Calculated properties

Calculations on hcp nickel (P6_3/mmc, hexagonal) (ferromagnetic order) with GGA-PBE yield an electronic density of states near the Fermi level (within about 0.4 eV) of 1.638 states/eV per atom, an electron spin polarization in an energy window around E_F of -71.09 % and a largest local magnetic moment (spin contribution) of 0.690 Bohr magnetons. In the lab, Ni (fcc, Fm-3m) shows an ordered moment of 0.6 μB (for Ni, 0 K, neutron diffraction).
With r2SCAN+rVV10, we obtain for CaMgTe2Se8 (I-4, tetragonal) an electronic density of states near the Fermi level (within about 0.4 eV) of 0.440 states/eV per atom.